Calculated properties

monoclinic C12H12CoN10O2S2 [P2_1/c, No. 14] / r2SCAN+rVV10 / principal component of the electric field gradient at the cobalt site: -12.1 ×10²¹ V/m² / quadrupole asymmetry parameter for cobalt: 0.94 / absolute value of the nuclear quadrupole coupling constant of cobalt: 122 MHz / highest Co NQR frequency: 23.7 MHz / principal component of the electric field gradient at the oxygen site: -13.1 ×10²¹ V/m² / quadrupole asymmetry parameter for oxygen: 0.75
monoclinic Cl6CsTa [C2/c, No. 15] / r2SCAN+rVV10 / principal component of the electric field gradient at the cesium site: -0.69 ×10²¹ V/m² / quadrupole asymmetry parameter for cesium: 0.43 / absolute value of the nuclear quadrupole coupling constant of cesium: 0.057 MHz / highest Cs NQR frequency: 0.012 MHz / principal component of the electric field gradient at the tantalum site: -1.18 ×10²¹ V/m² / quadrupole asymmetry parameter for tantalum: 0.43
monoclinic N2O3Zr8 [C2/m, No. 12] / r²SCAN / principal component of the electric field gradient at the nitrogen site: -0.91 ×10²¹ V/m² / quadrupole asymmetry parameter for nitrogen: 0.26 / absolute value of the nuclear quadrupole coupling constant of nitrogen: 0.450 MHz / highest N NQR frequency: 0.366 MHz
Ta2AuZn [P4mm] / r²SCAN / principal component of the electric field gradient at the zinc site: -2.54 ×10²¹ V/m² / quadrupole asymmetry parameter for zinc: 0.00 / absolute value of the nuclear quadrupole coupling constant of zinc: 7.49 MHz / highest Zn NQR frequency: 2.25 MHz
monoclinic BiClCrO4 [C2/m, No. 12] / r²SCAN / principal component of the electric field gradient at the bismuth site: -11.9 ×10²¹ V/m² / quadrupole asymmetry parameter for bismuth: 0.33 / absolute value of the nuclear quadrupole coupling constant of bismuth: 121 MHz / highest Bi NQR frequency: 20.0 MHz / principal component of the electric field gradient at the chromium site: 2.48 ×10²¹ V/m² / quadrupole asymmetry parameter for chromium: 0.63
monoclinic AsIn3Se3 [Cm, No. 8] / r2SCAN+rVV10 / principal component of the electric field gradient at the arsenic site: 3.51 ×10²¹ V/m² / quadrupole asymmetry parameter for arsenic: 0.95 / absolute value of the nuclear quadrupole coupling constant of arsenic: 26.4 MHz / highest As NQR frequency: 15.0 MHz
rhombohedral Cr3Hf2V [R-3m, No. 166] / r²SCAN / principal component of the electric field gradient at the hafnium site: 4.21 ×10²¹ V/m² / quadrupole asymmetry parameter for hafnium: 0.37 / absolute value of the nuclear quadrupole coupling constant of hafnium: 343 MHz / highest Hf NQR frequency: 72.4 MHz / principal component of the electric field gradient at the vanadium site: 1.41 ×10²¹ V/m² / quadrupole asymmetry parameter for vanadium: 0.18
BaNdFe2O5 [P4/mmm] / r2SCAN+U / principal component of the electric field gradient at the barium site: 7.57 ×10²¹ V/m² / quadrupole asymmetry parameter for barium: 0.00 / absolute value of the nuclear quadrupole coupling constant of barium: 43.2 MHz / highest Ba NQR frequency: 21.6 MHz / principal component of the electric field gradient at the iron site: -1.28 ×10²¹ V/m² / quadrupole asymmetry parameter for iron: 0.00
monoclinic Ba4OSn2 [P2_1/m, No. 11] / r²SCAN / principal component of the electric field gradient at the oxygen site: -0.69 ×10²¹ V/m² / quadrupole asymmetry parameter for oxygen: 0.21 / absolute value of the nuclear quadrupole coupling constant of oxygen: 0.425 MHz / highest O NQR frequency: 0.126 MHz
tetragonal Ga10La2Pd [I4/mmm, No. 139] / r²SCAN / principal component of the electric field gradient at the lanthanum site: 3.03 ×10²¹ V/m² / quadrupole asymmetry parameter for lanthanum: 0.00 / absolute value of the nuclear quadrupole coupling constant of lanthanum: 15.1 MHz / highest La NQR frequency: 3.24 MHz / principal component of the electric field gradient at the palladium site: 0.63 ×10²¹ V/m² / quadrupole asymmetry parameter for palladium: 0.00
monoclinic Ca2NbO6Ti [P2_1/m, No. 11] / r2SCAN+U / principal component of the electric field gradient at the titanium site: 4.52 ×10²¹ V/m² / quadrupole asymmetry parameter for titanium: 0.46 / absolute value of the nuclear quadrupole coupling constant of titanium: 27.0 MHz / highest Ti NQR frequency: 5.66 MHz / principal component of the electric field gradient at the niobium site: 7.24 ×10²¹ V/m² / quadrupole asymmetry parameter for niobium: 0.16
tetragonal Ag2In2Sr [I4/mmm, No. 139] / r²SCAN / principal component of the electric field gradient at the strontium site: -0.29 ×10²¹ V/m² / quadrupole asymmetry parameter for strontium: 0.00 / absolute value of the nuclear quadrupole coupling constant of strontium: 2.16 MHz / highest Sr NQR frequency: 0.360 MHz / principal component of the electric field gradient at the silver site: 4.57 ×10²¹ V/m² / quadrupole asymmetry parameter for silver: 0.00